DFT-LDA gives the (010) surface plane of PdAu4Al (Amm2) (film thickness 8.0 Å) a density of states within about 0.2 eV of the Fermi level of 0.421 states/eV per atom.

vdW-DF3-opt2 predicts that the (010) surface plane of Nb2WRuO8 (Cmmm) (film thickness 3.4 Å) (remark: doubtful: a missing or small moment may come from starting with too little spin, or none) has a work function of 6.63 eV.

r2SCAN+D3(BJ) predicts that a nanosheet of CdAt2 (R-3m) (2-layer) has a hole mass (harmonic mean over directions) of 0.488 m_e.

DFT-LDA gives Zn replacing In (Zn_In) (site 4 of 4) in AuAgIn (P3m1) (1 in every 16 substituted) a density of states within about 0.4 eV of the Fermi level of 0.294 states/eV per atom.

DFT (r2SCAN) predicts that a neutral Mg-on-Pt antisite in MgZr3Pt2PdAl2 (Cm) (27-atom cell, from the pure elements) has a defect formation energy of 3.18 eV.

PBEsol+SOC predicts that U2Ru2Sn (P4/mbm) has a density of states within about 0.2 eV of the Fermi level of 2.037 states/eV per atom.

hybrid DFT (HSE06) predicts that the (11-20) surface plane of Ni3Si4 (R-3m) (film thickness 9.0 Å) has a density of states within about 0.2 eV of the Fermi level of 0.266 states/eV per atom.

DFT (r2SCAN) predicts that InAl4Sb5 (I-4) (remark: doubtful) has a mean electron mass of 0.29 m_e.

hybrid DFT (HSE06) gives the (11-20) surface of Hf6NO (R-3) (11.0 Å film) (remark: doubtful: it includes the strain energy of another functional's geometry) a surface energy of 2.69 J/m2.

DFT (r2SCAN) gives NbCoAl5 (P4/mmm) a density of states within about 0.4 eV of the Fermi level of 0.449 states/eV per atom.

rev-vdW-DF2 gives a sheet of AgGaP2Se6 (P-31c) (2 layers) an electron affinity of 4.90 eV.

hybrid DFT (HSE06) gives the (11-20) surface plane of Pd3Ge4 (R-3m) (film thickness 3.9 Å) (remark: doubtful) a density of states within about 0.2 eV of the Fermi level of 0.331 states/eV per atom.

DFT (r2SCAN) gives Cu replacing Ni (Cu_Ni) (site 3 of 7) in Pt3Ni7 (Pmm2) (1 in every 28 substituted) a density of states within about 0.4 eV of the Fermi level of 1.091 states/eV per atom, a spin polarisation near the Fermi level of -61.90 %, a net spin moment of the cell of 24.43 μB and a largest spin moment on one atom of 0.869 μB.

hybrid DFT (HSE06) gives a slab model of the (11-20) surface of PtPdNi2 (approximately 8 Å thick) a net moment of 0.71 μB/atom.

DFT (r2SCAN) gives Ca substituting for In (10-fold site) in tetragonal InTe (I4/mcm) (1 in 16) (remark: doubtful: the cell's symmetry or starting geometry may have kept it from a lower structure) a substitution energy of -2.24 eV.

r2SCAN+SOC gives the (110) surface plane of La2AsTe (P4/mmm) (film thickness 9.4 Å) (remark: doubtful) a density of states within about 0.2 eV of the Fermi level of 0.325 states/eV per atom.